DFT results

* low-density amorphous InGaZnO4 (5.24 g/cm³), O atom (bonded to 1 In and 2 Ga; 3.85 Å from the defect) at an O vacancy (charge 0; the missing O was bonded to 2 Ga and 2 Zn; nearest metals Ga at 1.5 Å, Ga at 1.6 Å, Zn at 2.5 Å, Zn at 3.3 Å and Zn at 3.6 Å): HSE06 on r²SCAN geometries (remark: such values missed their lab check; a learned potential made the glass) ¹⁷O NMR quadrupolar coupling parameter C_Q 5.08 MHz